DFT results

Calculations on PbS in Fm$\bar{3}$m, no. 225 (in the unit cell of PbSe) with GW (G₀W₀@PBE) yield a theoretical minimum direct band gap of 0.960 eV. Measurements on unstrained PbS (rocksalt, Fm-3m) find a smallest direct gap of 0.41 eV (300 K).
Calculations on ZnTe in F$\bar{4}$3m, no. 216 with GW (G₀W₀@PBE) yield a theoretical minimum direct band gap of 1.953 eV. Experiment gives it a band gap of 2.25 eV (cubic, 300 K).
Calculations on Sr$_3$LaCr$_2$O$_8$ in Amm2, no. 38 with PBE+U yield a maximum site-projected spin moment of 2.870 μ_B.
Calculations on La2FeAlO6 in P4/mmm with SevenNet-0 (machine-learned potential) yield an elastic tensor component C$_{44}$ of 90.50 GPa.
Calculations on MgZrInC in P$\bar{6}$m2, no. 187 with r2SCAN yield a theoretical bandgap energy of 0.0 eV.
With r2SCAN, we obtain for Pb$_2$ZrSnSe$_6$ in Cm, no. 8 an electron effective mass m* of 0.61 m_e.
Calculations on TiCuAl in P3m1 with revTPSS yield a theoretical bandgap energy of 0.0 eV.
Calculations on Ga3ScO6 in Cm (-3.6% biaxial strain in the (001) plane, other dimensions held) with PBE yield a strain energy of 33.90 meV/atom and an average in-plane stress (tensile positive) of -13.72 GPa.